Calculated properties

crystal; space group; method; remark; result
Co2VSi; P4/mmm; DFT (r2SCAN); -; ρ × λ (worst axis) 16.0 ×10⁻¹⁶ Ω m²
LiRuBr6; C2/m; r²SCAN+rVV10; -; "distance to the convex hull 43 meV atom⁻¹; crystal binding energy relative to isolated atoms 2.76 eV atom⁻¹; density 4.58 g/cc"
monoclinic BrCl5Rb6; C2/m; hybrid DFT (HSE06); -; calculated bandgap 6.03 eV
monoclinic HoS4TbTl2; P2/m; r²SCAN+rVV10; -; "electron effective mass me* at 3° from the (001) normal 0.70 m_0; conduction-band effective mass at 3° from the a axis 1.2 m_0; electron effective mass along the b axis 1.3 m_0"
hexagonal Al12Ba2Cu7; P-6; DFT (r2SCAN); -; g(EF) 0.33 per eV per atom
triclinic C12H8AgF3N2O4S; P-1; r²SCAN with spin–orbit coupling; -; "energy separation of the spin-split valence bands 0.00 meV; valence-band spin-splitting coefficient α 0.00 eV Å; CB spin splitting 0.00 meV; conduction-band spin-splitting constant α 0.00 eV Å"
tetragonal AgCa5Zn4; P4/mmm; DFT (r2SCAN); -; "mean Bader atomic volume of calcium 15.4 Å³; mean Bader atomic volume of silver 35.2 Å³; mean Bader atomic volume of zinc 33.3 Å³"
monoclinic CaGa2I8; C2/m; r²SCAN+rVV10; elastically unstable; density 4.19 g/cc
orthorhombic AmN3P; C2221; DFT (r2SCAN); -; "P–N nearest-neighbor distance 1.61 Å; Am–N nearest-neighbor distance 2.19 Å"
tetragonal AgMg3Sn2; P4/mmm; DFT (r2SCAN); -; "mean Bader atomic volume of magnesium 7.4 Å³; mean Bader atomic volume of silver 32.5 Å³; mean Bader atomic volume of tin 37.8 Å³"
orthorhombic P2Rh5Sr; Immm; DFT (r2SCAN); -; "modulus of rigidity 63.7 GPa; E 170 GPa; Poisson's ratio ν 0.33; density 8.74 g/cc; bulk modulus 164 GPa; AU 1.6"
monoclinic MgRb2S4Zn2; C2/m; DFT (r2SCAN); -; average electron effective mass 0.29 m_0